Calculated properties

Task: estimate the r2SCAN result for rutile-type PdF2 (P42/mnm) (at 300 K).
Answer: frequency at which the normalised accumulated lattice thermal conductivity for 100 nm crystallites reaches 50% 82 cm^-1 and frequency at which the normalised accumulated lattice thermal conductivity for 100 nm crystallites reaches 90% 158 cm^-1

Task: estimate the r2SCAN result for WO3 (P212121) (at 300 K).
Answer: frequency at which the normalised accumulated lattice thermal conductivity for 100 nm crystallites reaches 50% 92 cm^-1 and frequency at which the normalised accumulated lattice thermal conductivity for 100 nm crystallites reaches 90% 302 cm^-1

Task: estimate the r2SCAN result for TmNiBi (F-43m) (at 600 K).
Answer: frequency at which the normalised accumulated lattice thermal conductivity for 100 nm crystallites reaches 50% 73 cm^-1 and frequency at which the normalised accumulated lattice thermal conductivity for 100 nm crystallites reaches 90% 120 cm^-1

Task: estimate the r2SCAN result for Sr2CeO4 (distrontium cerate) (Pbam) (at 300 kelvin).
Answer: frequency at which the normalised accumulated lattice thermal conductivity for 100 nm crystallites reaches 50% 83 cm^-1 and frequency at which the normalised accumulated lattice thermal conductivity for 100 nm crystallites reaches 90% 199 cm^-1

Task: estimate the r2SCAN+rVV10 result for BiAs2S4 (P1) (at 300 kelvin).
Answer: frequency at which the normalised accumulated lattice thermal conductivity for 100 nm crystallites reaches 50% 25 cm^-1 and frequency at which the normalised accumulated lattice thermal conductivity for 100 nm crystallites reaches 90% 102 cm^-1

Task: estimate the r2SCAN+rVV10 result for In4S3 (Pnnm) (at 300 kelvin).
Answer: frequency at which the normalised accumulated lattice thermal conductivity for 100 nm crystallites reaches 50% 40 cm^-1 and frequency at which the normalised accumulated lattice thermal conductivity for 100 nm crystallites reaches 90% 103 cm^-1

Task: estimate the r2SCAN+rVV10 result for AgIn4AlSe8 (P-42m) (at 300 K).
Answer: frequency at which the normalised accumulated lattice thermal conductivity for 100 nm crystallites reaches 50% 42 cm^-1 and frequency at which the normalised accumulated lattice thermal conductivity for 100 nm crystallites reaches 90% 69 cm^-1

Task: estimate the r2SCAN+rVV10 result for Tl2MnHf2Se6 (C2/m) (at 300 kelvin).
Answer: frequency at which the normalised accumulated lattice thermal conductivity for 100 nm crystallites reaches 50% 29 cm^-1 and frequency at which the normalised accumulated lattice thermal conductivity for 100 nm crystallites reaches 90% 150 cm^-1

Task: estimate the r2SCAN result for La2Ti4O11 (C2/c) (at 600 kelvin).
Answer: frequency at which the normalised accumulated lattice thermal conductivity for 100 nm crystallites reaches 50% 58 cm^-1 and frequency at which the normalised accumulated lattice thermal conductivity for 100 nm crystallites reaches 90% 336 cm^-1

Task: estimate the r2SCAN+U result for BaNiP2O7 (P-1) (at 600 K).
Answer: frequency at which the normalised accumulated lattice thermal conductivity for 100 nm crystallites reaches 50% 59 cm^-1 and frequency at which the normalised accumulated lattice thermal conductivity for 100 nm crystallites reaches 90% 387 cm^-1

Q: What does r2SCAN+rVV10 give for CrSnSe3 (P21/m) (at 600 K)?
A: The frequency at which the normalised accumulated lattice thermal conductivity for 100 nm crystallites reaches 50% is 45 cm^-1 and the frequency at which the normalised accumulated lattice thermal conductivity for 100 nm crystallites reaches 90% is 107 cm^-1.

Task: estimate the r2SCAN+U result for BaNi2V2O8 (barium nickel vanadate) (R-3) (at 300 kelvin).
Answer: frequency at which the normalised accumulated lattice thermal conductivity for 100 nm crystallites reaches 50% 79 cm^-1 and frequency at which the normalised accumulated lattice thermal conductivity for 100 nm crystallites reaches 90% 255 cm^-1

Task: estimate the r2SCAN+rVV10 result for ZnGa2TeSe3 (P1) (at 600 kelvin).
Answer: frequency at which the normalised accumulated lattice thermal conductivity for 100 nm crystallites reaches 50% 45 cm^-1 and frequency at which the normalised accumulated lattice thermal conductivity for 100 nm crystallites reaches 90% 82 cm^-1

Q: What does r2SCAN give for CaAl2As2 (R-3m) (at 600 kelvin)?
A: The frequency at which the normalised accumulated lattice thermal conductivity for 100 nm crystallites reaches 50% is 95 cm^-1 and the frequency at which the normalised accumulated lattice thermal conductivity for 100 nm crystallites reaches 90% is 151 cm^-1.

Q: What does r2SCAN+rVV10 give for SrCa2P2 (P-3m1) (at 600 kelvin)?
A: The frequency at which the normalised accumulated lattice thermal conductivity for 100 nm crystallites reaches 50% is 69 cm^-1 and the frequency at which the normalised accumulated lattice thermal conductivity for 100 nm crystallites reaches 90% is 235 cm^-1.

Q: What does r2SCAN give for Na6O(SO4)2 (Fm-3m) (at 300 kelvin)?
A: The frequency at which the normalised accumulated lattice thermal conductivity for 100 nm crystallites reaches 50% is 81 cm^-1 and the frequency at which the normalised accumulated lattice thermal conductivity for 100 nm crystallites reaches 90% is 163 cm^-1.